* cyclo[CCCH2CHCCHCHCH2] adsorbed on Rh(211): optB88-vdW//rev-vdW-DF2 (remark: the same calculation in rev-vdW-DF2 missed its lab check) formation energy (against CH4(g) and H2(g)) 7.55 eV
* one added water molecule (whole or as two hydroxyls) in amorphous In-Zn oxide (In:Zn = 1:3), at a site beside a void where it rests at charge 0 as two hydroxyls, with O bonded to Zn at 1.96 Å, Zn at 2.08 Å, Zn at 2.48 Å, and O bonded to Zn at 2.07 Å, In at 2.16 Å, Zn at 2.37 Å, Fermi level at the conduction band minimum, against water vapour: HSE06 (remark: a learned potential made the glass; not checked against measurements, and a related check on crystals missed; without dispersion; one site in one model) formation energy (charge 0) -0.76 eV
* ring-C6 adsorbed on Al-terminated Al3Ta(110), ring-C6: a ring of bare carbon atoms: RPBE//rev-vdW-DF2 (remark: the same calculation in rev-vdW-DF2 missed its lab check) formation energy (against CH4(g) and H2(g)) 14.05 eV
* cyclo[C(CCH)CCHCHCH](ads) on IrAl(110), Al/Ir-terminated: RPBE//rev-vdW-DF2 (remark: the same calculation in rev-vdW-DF2 missed its lab check) formation energy (against CH4(g) and H2(g)) 10.29 eV
* AlH(N(CH$_{3}$)$_{3}$) adsorbed on the Ru(0001) surface: optB88-vdW//rev-vdW-DF2 (remark: the same calculation in rev-vdW-DF2 missed its lab check) formation energy (against Al(s), CH4(g), NH3(g) and H2(g)) -0.45 eV
* amorphous indium gallium zinc oxide (In:Ga:Zn = 1:1:2 in atomic ratio) with interstitial fluorine, mean over sites, E$_{F}$ = E$_{c}$, versus ½F$_{2}$: DD-PBE0 (remark: a learned potential made the glass; not checked against measurements) formation energy (charge -1) -3.62 eV
* Mo(NH)F$_{4}$/β-Mo$_{2}$N(001) (mixed Mo/N termination): RPBE//rev-vdW-DF2 (remark: the same calculation in rev-vdW-DF2 missed its lab check) formation energy (against Mo(s), HF(g), NH3(g) and H2(g)) -4.12 eV
* (CH$_{3}$)$_{3}$CN* on Mo(111): rev-vdW-DF2 (remark: this method missed its lab check) formation energy (against CH4(g), NH3(g) and H2(g)) 1.40 eV
* dmap adsorbed on Si-terminated NiSi2(111), dmap: 1-dimethylamino-2-propoxide: RPBE//rev-vdW-DF2 (remark: the same calculation in rev-vdW-DF2 missed its lab check) formation energy (against CH4(g), H2O(g), NH3(g) and H2(g)) 5.08 eV
* Mo(OH)Cl$_{4}$ on the Mo/Si-terminated (110) surface of tetragonal MoSi$_{2}$: r2SCAN+rVV10//rev-vdW-DF2 (remark: the same calculation in rev-vdW-DF2 missed its lab check) formation energy (against Mo(s), HCl(g), H2O(g) and H2(g)) -6.39 eV
* amorphous indium gallium zinc oxide (In:Ga:Zn = 1:3:6 in atomic ratio) with interstitial oxygen, at a site where it rests at charge 0 as a peroxide ion, with O bonded to Ga at 1.92 Å, Zn at 2.02 Å, and O bonded to Zn at 2.05 Å, Zn at 2.06 Å, In at 2.65 Å, Fermi level at the conduction band minimum, against ½O2: HSE06 (remark: a learned potential made the glass; not checked against measurements, and a related check on crystals missed; a single hole may be bound too weakly; one site in one model) formation energy (charge -1) 0.46 eV
* amorphous indium gallium zinc oxide (In:Ga:Zn = 2:1:3 in atomic ratio) with interstitial oxygen, at a site where it rests at charge 0 as a peroxide ion, with O bonded to Zn at 2.14 Å, In at 2.27 Å, In at 2.34 Å, and O bonded to Zn at 2.06 Å, Zn at 2.07 Å, Ga at 2.23 Å, Fermi level at the conduction band minimum, against ½O2: DD-PBE0 (remark: a learned potential made the glass; not checked against measurements, and a related check on crystals missed; one site in one model) formation energy (charge 0) 0.02 eV